Computed values

Cl6 Sn1 U1 (#163) was studied in r2SCAN+U, where its Sn-site Vzz equals -0.45 ×10²¹ V/m², its EFG asymmetry (Sn) equals 0.00, its Cl-site Vzz equals 7.58 ×10²¹ V/m², its EFG asymmetry (Cl) equals 0.36, its magnitude of the Cl quadrupole coupling constant equals 15.0 MHz and its highest Cl NQR frequency equals 7.65 MHz.
Ag2 Ga2 Mg1 (#12) was studied in r2SCAN, where its Mg-site Vzz equals -0.63 ×10²¹ V/m², its EFG asymmetry (Mg) equals 0.07, its magnitude of the Mg quadrupole coupling constant equals 3.03 MHz, its highest Mg NQR frequency equals 0.908 MHz, its Ag-site Vzz equals -3.70 ×10²¹ V/m² and its EFG asymmetry (Ag) equals 0.05.
Within r2SCAN, Co8 Hf2 Nb1 Sc1 (#160) is found to have a Sc-site Vzz of -0.17 ×10²¹ V/m², an EFG asymmetry (Sc) of 0.01, a magnitude of the Sc quadrupole coupling constant of 0.914 MHz, a highest Sc NQR frequency of 0.196 MHz, a Nb-site Vzz of 1.53 ×10²¹ V/m² and an EFG asymmetry (Nb) of 0.01.
Cd1 Cu1 Na1 S2 (#156) was studied in r2SCAN, where its Na-site Vzz equals -0.169 ×10²¹ V/m², its EFG asymmetry (Na) equals 0.00, its magnitude of the Na quadrupole coupling constant equals 0.425 MHz, its highest Na NQR frequency equals 0.213 MHz, its Cu-site Vzz equals 11.8 ×10²¹ V/m² and its EFG asymmetry (Cu) equals 0.00.